Simulation summary

We ran harmonic transition-state theory on optB88-vdW//rev-vdW-DF2 on the reaction CHC(O)CC(O)O* + O* → CC(O)CC(O)O* + OH* on Ir(100) (remark: the same calculation in rev-vdW-DF2 missed its lab check on barriers; a lower minimum lies just before the saddle) and found that its log10 of the forward rate constant in s⁻¹ (200 °C, per site at unit coverages) is 6.2, its log10 of the forward rate constant in s⁻¹ (300 °C, per site at unit coverages) is 7.4 and its log10 of the forward rate constant in s⁻¹ (400 °C, per site at unit coverages) is 8.2.
We ran harmonic transition-state theory on r²SCAN+rVV10//rev-vdW-DF2 on the reaction Rh(hfac)(CO)2* → Rh(CO)2* + hfac* on Rh(211) precovered with 5.6 CO per nm² (1.78 nm² cell, hfac: hexafluoroacetylacetonate) (remark: the same calculation in rev-vdW-DF2 missed its lab check on clean surfaces' barriers; the barrier may be too high, as the path starts above the reactants' lowest state; DFT didn't follow the whole path; the slab's lower magnetic state isn't used; may be too fast, as any rise to the separated fragments isn't counted) and found that its log10 of the forward rate constant in s⁻¹ (200 °C) is -0.6, its log10 of the forward rate constant in s⁻¹ (300 °C) is 1.9, its log10 of the forward rate constant in s⁻¹ (400 °C) is 3.6 and its log10 of the reaction probability per collision from the gas (300 °C, if the layer doesn't block it) is 0.0.
We ran harmonic transition-state theory on rev-vdW-DF2 on the reaction Ru(chd)(CO)3* → Ru(cyclo[CH2CHCHCHCHCH])(CO)3* + H* on Al-terminated RuAl(100) precovered with 1.2 chd per nm² (1.61 nm² cell, chd: 1,3-cyclohexadiene) (remark: this method missed its lab check on clean surfaces' barriers; may be too fast, as any rise to the separated fragments isn't counted) and found that its log10 of the forward rate constant in s⁻¹ (200 °C) is 2.4, its log10 of the forward rate constant in s⁻¹ (300 °C) is 4.4 and its log10 of the forward rate constant in s⁻¹ (400 °C) is 5.8.
When H2O* dissociation to OH* + H* on the HfN(100) surface exposing both Hf and N is calculated with harmonic transition-state theory on RPBE//rev-vdW-DF2, the log10 of the forward rate constant in s⁻¹ (200 °C) is 8.7, the log10 of the forward rate constant in s⁻¹ (300 °C) is 9.3, the log10 of the forward rate constant in s⁻¹ (400 °C) is 9.6, the log10 of the backward rate constant in s⁻¹ (300 °C, per site at unit coverages) is -5.2 and the log10 of the reaction probability per collision from the gas (300 °C) is -3.0.
We ran harmonic transition-state theory on RPBE//rev-vdW-DF2 on the fragmentation of adsorbed Al(C2H5)F into AlF and C2H5 adspecies on Al-terminated Ni2Al3(10-11) (remark: the barrier may be too low, as DFT didn't follow the whole path) and found that its log10 of the forward rate constant in s⁻¹ (200 °C) is 7.1, its log10 of the forward rate constant in s⁻¹ (300 °C) is 8.0, its log10 of the forward rate constant in s⁻¹ (400 °C) is 8.7 and its log10 of the backward rate constant in s⁻¹ (300 °C, per site at unit coverages) is 4.1.
When the reaction MoCp2* → Mo(cyclo[CCHCHCHCH])(Cp)* + H* on Si-terminated hexagonal MoSi2(10-11) is calculated with harmonic transition-state theory on r²SCAN+rVV10//rev-vdW-DF2 (remark: the same calculation in rev-vdW-DF2 missed its lab check on barriers; the surface itself rearranges; a lower path, on which other bonds change too, may exist; a much lower path may exist), the log10 of the forward rate constant in s⁻¹ (200 °C) is -3.0, the log10 of the forward rate constant in s⁻¹ (300 °C) is 0.1 and the log10 of the forward rate constant in s⁻¹ (400 °C) is 2.3.
We ran harmonic transition-state theory on r²SCAN+rVV10//rev-vdW-DF2 on SiI2N(CH3)2(ads) → SiIN(CH3)2(ads) + I(ads) on Si-terminated Mo5Si3(110) (remark: the same calculation in rev-vdW-DF2 missed its lab check on barriers) and found that its log10 of the forward rate constant in s⁻¹ (200 °C) is 11.6, its log10 of the forward rate constant in s⁻¹ (300 °C) is 11.8, its log10 of the forward rate constant in s⁻¹ (400 °C) is 11.9 and its log10 of the backward rate constant in s⁻¹ (300 °C, per site at unit coverages) is 1.4.
When the surface step CH2CHO* + O* → CH2CO* + OH* on the (111) face of platinum is calculated with harmonic transition-state theory on r²SCAN+rVV10//rev-vdW-DF2 (remark: the same calculation in rev-vdW-DF2 missed its lab check on barriers), the log10 of the forward rate constant in s⁻¹ (200 °C, per site at unit coverages) is 0.4, the log10 of the forward rate constant in s⁻¹ (300 °C, per site at unit coverages) is 2.7, the log10 of the forward rate constant in s⁻¹ (400 °C, per site at unit coverages) is 4.4 and the log10 of the backward rate constant in s⁻¹ (300 °C, per site at unit coverages) is -2.6.
We ran harmonic transition-state theory on r²SCAN+rVV10//rev-vdW-DF2 on the reaction Ru(hfac)2(CO)2* → Ru(CF3C(O)CC(CF3)O)(hfac)(CO)2* + H* on Ru(0001) precovered with 15.7 Zn per nm² (1.59 nm² cell, hfac: hexafluoroacetylacetonate) (remark: the same calculation in rev-vdW-DF2 missed its lab check on clean surfaces' barriers; the barrier may be too high, as the path starts above the reactants' lowest state; may be too fast, as any rise to the separated fragments isn't counted) and found that its log10 of the forward rate constant in s⁻¹ (200 °C) is -8.8, its log10 of the forward rate constant in s⁻¹ (300 °C) is -5.1, its log10 of the forward rate constant in s⁻¹ (400 °C) is -2.4 and its log10 of the reaction probability per collision from the gas (300 °C) is -18.4.
We ran harmonic transition-state theory on r²SCAN+rVV10//rev-vdW-DF2 on the reaction Ni(dmap)2* → Ni(CH3N(CH3)CH2C(CH3)O)(dmap)* + H* on Ni/Si-terminated NiSi(111) precovered with 1.3 dmap per nm² (1.54 nm² cell, dmap: 1-dimethylamino-2-propoxide) (remark: the same calculation in rev-vdW-DF2 missed its lab check on clean surfaces' barriers; the barrier may be far too high, as the path may not begin at the reactant's lowest pose; may be too fast, as any rise to the separated fragments isn't counted) and found that its log10 of the forward rate constant in s⁻¹ (200 °C) is -6.5, its log10 of the forward rate constant in s⁻¹ (300 °C) is -2.6, its log10 of the forward rate constant in s⁻¹ (400 °C) is 0.0 and its log10 of the reaction probability per collision from the gas (300 °C, if the layer doesn't block it) is 0.0.
When the reaction TaF5* + H* → TaF4* + HF* on Al-terminated Al3Ta(110) precovered with 17.2 H per nm² (1.4 nm² cell) is calculated with harmonic transition-state theory on RPBE//rev-vdW-DF2 (remark: the surface itself rearranges; the barrier may be too high, as the path starts above the reactants' lowest state; the layer rearranges into a higher form than its reference, and a lower one may exist; the search may have missed a lower arrangement of the layer; may include a further rebuilding of the surface; only an estimate, as no saddle converged; may be too fast, as any rise to the separated fragments isn't counted), the log10 of the forward rate constant in s⁻¹ (200 °C, per site at unit coverages) is -34.6, the log10 of the forward rate constant in s⁻¹ (300 °C, per site at unit coverages) is -26.5 and the log10 of the forward rate constant in s⁻¹ (400 °C, per site at unit coverages) is -20.8.
We ran harmonic transition-state theory on RPBE//rev-vdW-DF2 on CH3C(O)CHC(CH2)O(ads) → CH3C(O)CHCCH2(ads) + O(ads) on Si-terminated IrSi(011), axes b < a < c, at an Si precoverage of 15.3 nm⁻² (periodic surface cell of 1.57 square nanometres) (remark: the surface itself rearranges; an adsorbed state may be short-lived; the barrier may be too high, as the path starts above the reactants' lowest state; the layer is metastable) and found that its log10 of the forward rate constant in s⁻¹ (200 °C) is 0.3, its log10 of the forward rate constant in s⁻¹ (300 °C) is 2.6 and its log10 of the forward rate constant in s⁻¹ (400 °C) is 4.2.
When the reaction Cu(hfac)(vtms)* → Cu(CF3C(O)CC(CF3)O)(vtms)* + H* on Al-terminated θ-CuAl2(001) precovered with 13.7 H per nm² (1.83 nm² cell, hfac: hexafluoroacetylacetonate, vtms: vinyltrimethylsilane, SiC5H12) is calculated with harmonic transition-state theory on rev-vdW-DF2 (remark: this method missed its lab check on clean surfaces' barriers; the surface itself rearranges; the layer rearranges into a higher form than its reference, and a lower one may exist; it may split as it lands; the barrier may be far too high, as the path may not begin at the reactant's lowest pose; may include a further rebuilding of the surface; may be too fast, as any rise to the separated fragments isn't counted), the log10 of the forward rate constant in s⁻¹ (200 °C) is -18.1, the log10 of the forward rate constant in s⁻¹ (300 °C) is -12.6 and the log10 of the forward rate constant in s⁻¹ (400 °C) is -8.8.
When the reaction CH3CH(CH3)OH* → CH3C(CH3)OH* + H* on Mo(110) precovered with 4.5 N(CH3)2 per nm² (1.12 nm² cell) is calculated with harmonic transition-state theory on rev-vdW-DF2 (remark: this method missed its lab check on clean surfaces' barriers; the layer rearranges into a higher form than its reference, and a lower one may exist; may be too fast, as any rise to the separated fragments isn't counted), the log10 of the forward rate constant in s⁻¹ (200 °C) is -6.5, the log10 of the forward rate constant in s⁻¹ (300 °C) is -3.5, the log10 of the forward rate constant in s⁻¹ (400 °C) is -1.4 and the log10 of the reaction probability per collision from the gas (300 °C, if the layer doesn't block it) is -16.8.
When the reaction Sc(Me-amd)3* → Sc(Me-amd)2* + Me-amd* on Al/Sc-terminated Al3Sc(111) precovered with 2.5 CH3CH(CH2)CH3 per nm² (2.03 nm² cell, Me-amd: N,N'-dimethylacetamidinate) is calculated with harmonic transition-state theory on rev-vdW-DF2 (remark: this method missed its lab check on clean surfaces' barriers; may be too fast, as any rise to the separated fragments isn't counted), the log10 of the forward rate constant in s⁻¹ (200 °C) is 1.6, the log10 of the forward rate constant in s⁻¹ (300 °C) is 3.6, the log10 of the forward rate constant in s⁻¹ (400 °C) is 5.0 and the log10 of the reaction probability per collision from the gas (300 °C, if the layer doesn't block it) is -5.3.
We ran harmonic transition-state theory on rev-vdW-DF2 on the Al(C2H5)Cl* → Al(C2H5)* + Cl* step on a η2-CuAl(001) slab with Al/Cu termination, Miller indices referred to axes b < c < a (remark: this method missed its lab check on barriers) and found that its log10 of the forward rate constant in s⁻¹ (200 °C) is 7.1, its log10 of the forward rate constant in s⁻¹ (300 °C) is 8.1, its log10 of the forward rate constant in s⁻¹ (400 °C) is 8.8 and its log10 of the backward rate constant in s⁻¹ (300 °C, per site at unit coverages) is 8.5.
We ran harmonic transition-state theory on RPBE//rev-vdW-DF2 on the step ZrCl4* + AlI3* → AlClI3* + ZrCl3* on ZrAl3(110) (D0_23 structure, Al-terminated) (remark: a lower path, on which other bonds change too, may exist; a much lower path may exist; further bonds break past the saddle) and found that its log10 of the forward rate constant in s⁻¹ (200 °C, per site at unit coverages) is -10.1, its log10 of the forward rate constant in s⁻¹ (300 °C, per site at unit coverages) is -6.0, its log10 of the forward rate constant in s⁻¹ (400 °C, per site at unit coverages) is -3.1 and its log10 of the backward rate constant in s⁻¹ (300 °C, per site at unit coverages) is 4.4.
We ran harmonic transition-state theory on RPBE//rev-vdW-DF2 on the reaction CH3CH(CH2)OH* → CH3C(CH2)OH* + H* on W(110) and found that its log10 of the forward rate constant in s⁻¹ (200 °C) is 9.3, its log10 of the forward rate constant in s⁻¹ (300 °C) is 9.8, its log10 of the forward rate constant in s⁻¹ (400 °C) is 10.2 and its log10 of the backward rate constant in s⁻¹ (300 °C, per site at unit coverages) is 4.8.
We ran harmonic transition-state theory on rev-vdW-DF2 on cleavage of MoI4* into MoI3* + I* on a Mo3Si(110) slab terminated by Si and pre-covered by 3.7 N(CH3)2 per nm² (periodic surface cell of 1.35 square nanometres) (remark: this method missed its lab check on clean surfaces' barriers; the layer rearranges into a higher form than its reference, and a lower one may exist; the barrier may be too high, as the path starts above the reactants' lowest state; the search may have missed a lower arrangement of the layer; may be too fast, as any rise to the separated fragments isn't counted) and found that its log10 of the forward rate constant in s⁻¹ (200 °C) is 0.4, its log10 of the forward rate constant in s⁻¹ (300 °C) is 2.5 and its log10 of the forward rate constant in s⁻¹ (400 °C) is 4.0.
We ran harmonic transition-state theory on rev-vdW-DF2 on the reaction Ru(CO)4* → Ru(CO)3* + CO* on Ru/Si-terminated CsCl-type RuSi(110) precovered with 4.1 I per nm² (periodic surface cell of 0.97 square nanometres) (remark: this method missed its lab check on clean surfaces' barriers; the saddle has no imaginary mode on a rigid slab; the saddle is mainly another motion than the bond's breaking; may be too fast, as any rise to the separated fragments isn't counted) and found that its log10 of the forward rate constant in s⁻¹ (200 °C) is 7.7, its log10 of the forward rate constant in s⁻¹ (300 °C) is 8.5, its log10 of the forward rate constant in s⁻¹ (400 °C) is 9.1 and its log10 of the reaction probability per collision from the gas (300 °C, if the layer doesn't block it) is 0.0.
When the reaction SiHCl3* → SiCl3* + H* on Si-terminated TaSi2(10-12) precovered with 7.9 CH3O per nm² (1.53 nm² cell) is calculated with harmonic transition-state theory on rev-vdW-DF2 (remark: this method missed its lab check on clean surfaces' barriers; the surface itself rearranges; the layer rearranges into a lower form than its reference; an adsorbed state may be short-lived; the layer has a lower arrangement that the search missed; counts from the reactant's rearranged layer; the search may have missed a lower arrangement of the layer; may include a further rebuilding of the surface; the barrier may be too low, as DFT didn't follow the whole path; may be too fast, as any rise to the separated fragments isn't counted), the log10 of the forward rate constant in s⁻¹ (200 °C) is 7.9, the log10 of the forward rate constant in s⁻¹ (300 °C) is 8.8 and the log10 of the forward rate constant in s⁻¹ (400 °C) is 9.5.
We ran harmonic transition-state theory on optB88-vdW//rev-vdW-DF2 on CH2NHC* dissociation to CHNHC* + H* on the CoSi2(110) surface exposing both Co and Si (remark: the same calculation in rev-vdW-DF2 missed its lab check on barriers) and found that its log10 of the forward rate constant in s⁻¹ (200 °C) is 7.7, its log10 of the forward rate constant in s⁻¹ (300 °C) is 8.7, its log10 of the forward rate constant in s⁻¹ (400 °C) is 9.3 and its log10 of the backward rate constant in s⁻¹ (300 °C, per site at unit coverages) is 8.9.
When the reaction Rh(CH2CHCH2)(CO)2* → Rh(CH2CHCH2)(CO)* + CO* on Si-terminated MnP-type RhSi(011) (axes b < a < c) precovered with 3.8 CH2CHCH2 per nm² (periodic surface cell of 1.58 square nanometres) is calculated with harmonic transition-state theory on r²SCAN+rVV10//rev-vdW-DF2 (remark: the same calculation in rev-vdW-DF2 missed its lab check on clean surfaces' barriers; the layer has a lower arrangement that the search missed; the layer rearranges into a higher form than its reference, and a lower one may exist; may be too fast, as any rise to the separated fragments isn't counted), the log10 of the forward rate constant in s⁻¹ (200 °C) is 9.7, the log10 of the forward rate constant in s⁻¹ (300 °C) is 10.5 and the log10 of the forward rate constant in s⁻¹ (400 °C) is 11.0.
When CH3NH(ads) → CH2NH(ads) + H(ads) on Al-terminated NiAl(100) is calculated with harmonic transition-state theory on RPBE//rev-vdW-DF2 (remark: the barrier may be too low, as DFT didn't follow the whole path), the log10 of the forward rate constant in s⁻¹ (200 °C) is 1.6, the log10 of the forward rate constant in s⁻¹ (300 °C) is 3.6, the log10 of the forward rate constant in s⁻¹ (400 °C) is 5.0 and the log10 of the backward rate constant in s⁻¹ (300 °C, per site at unit coverages) is 2.7.
When the reaction SiI3* → SiI2* + I* on Ni-terminated δ-Ni2Si(100) (axes b < a < c) precovered with 13.4 Si per nm² (1.05 nm² cell) is calculated with harmonic transition-state theory on rev-vdW-DF2 (remark: this method missed its lab check on clean surfaces' barriers; the surface itself rearranges), the log10 of the forward rate constant in s⁻¹ (200 °C) is 7.8, the log10 of the forward rate constant in s⁻¹ (300 °C) is 8.7, the log10 of the forward rate constant in s⁻¹ (400 °C) is 9.3 and the log10 of the backward rate constant in s⁻¹ (300 °C, per site at unit coverages) is 4.1.
We ran harmonic transition-state theory on RPBE//rev-vdW-DF2 on the reaction Ti(CH3)Cl3* + H* → TiCl3* + CH4* on Al-terminated γ-TiAl(110) precovered with 8.8 H per nm² (periodic surface cell of 1.37 square nanometres) (remark: may be too fast, as any rise to the separated fragments isn't counted) and found that its log10 of the forward rate constant in s⁻¹ (200 °C, per site at unit coverages) is 4.5, its log10 of the forward rate constant in s⁻¹ (300 °C, per site at unit coverages) is 6.1 and its log10 of the forward rate constant in s⁻¹ (400 °C, per site at unit coverages) is 7.2.
We ran harmonic transition-state theory on rev-vdW-DF2 on the decomposition of Al(CH3)2Cl* to Al(CH3)Cl* + CH3* on CH2CHCH2-covered Al/Rh-terminated RhAl(110) at 3.0 CH2CHCH2/nm² (periodic surface cell of 1.01 square nanometres) (remark: this method missed its lab check on clean surfaces' barriers; the barrier may be too high, as the path starts above the reactants' lowest state; may be too fast, as any rise to the separated fragments isn't counted) and found that its log10 of the forward rate constant in s⁻¹ (200 °C) is 2.1, its log10 of the forward rate constant in s⁻¹ (300 °C) is 3.8, its log10 of the forward rate constant in s⁻¹ (400 °C) is 5.0 and its log10 of the reaction probability per collision from the gas (300 °C, if the layer doesn't block it) is -2.3.
We ran harmonic transition-state theory on optB88-vdW//rev-vdW-DF2 on the reaction CNH2* → NH2* + C* on Sc/Si-terminated ScSi(010) (axes c < a < b) (remark: the same calculation in rev-vdW-DF2 missed its lab check on barriers) and found that its log10 of the forward rate constant in s⁻¹ (200 °C) is 6.1, its log10 of the forward rate constant in s⁻¹ (300 °C) is 7.5, its log10 of the forward rate constant in s⁻¹ (400 °C) is 8.4 and its log10 of the backward rate constant in s⁻¹ (300 °C, per site at unit coverages) is -1.6.
When the reaction Ti(N(CH3)2)2(NH2)(Cp)* → Ti(HN(CH3)2)(N(CH3)2)Cp(NH)* on N/Ti-terminated TiN(100) is calculated with harmonic transition-state theory on rev-vdW-DF2 (remark: this method missed its lab check on barriers; further bonds break past the saddle), the log10 of the forward rate constant in s⁻¹ (200 °C) is -3.6, the log10 of the forward rate constant in s⁻¹ (300 °C) is -0.8, the log10 of the forward rate constant in s⁻¹ (400 °C) is 1.2 and the log10 of the backward rate constant in s⁻¹ (300 °C) is 2.7.
We ran harmonic transition-state theory on r²SCAN+rVV10//rev-vdW-DF2 on the reaction Mo(Cp)* + H* → Mo* + CpH* on Mo/N-terminated β-Mo2N(001) (remark: the same calculation in rev-vdW-DF2 missed its lab check on barriers; a lower minimum lies just before the saddle; only an estimate, as no saddle converged) and found that its log10 of the forward rate constant in s⁻¹ (200 °C, per site at unit coverages) is -5.5, its log10 of the forward rate constant in s⁻¹ (300 °C, per site at unit coverages) is -2.3 and its log10 of the forward rate constant in s⁻¹ (400 °C, per site at unit coverages) is -0.1.
We ran harmonic transition-state theory on optB88-vdW//rev-vdW-DF2 on the reaction Ti(C6H6)2* → Ti(C6H6)* + C6H6* on Si/Ti-terminated C54-TiSi2(131) (axes a < b < c) (remark: the same calculation in rev-vdW-DF2 missed its lab check on barriers; the saddle is mainly another motion than the bond's breaking) and found that its log10 of the forward rate constant in s⁻¹ (200 °C) is 6.3, its log10 of the forward rate constant in s⁻¹ (300 °C) is 7.2, its log10 of the forward rate constant in s⁻¹ (400 °C) is 7.9, its log10 of the backward rate constant in s⁻¹ (300 °C, per site at unit coverages) is -8.5 and its log10 of the reaction probability per collision from the gas (300 °C) is 0.0.